Crystal & Method & Remark & Energy relative to zinc blende [meV/atom] \\
\hline
wurtzite Si₀.₅Ge₀.₅ & LDA & doubtful: it includes the strain energy of another functional's geometry & 11.61 \\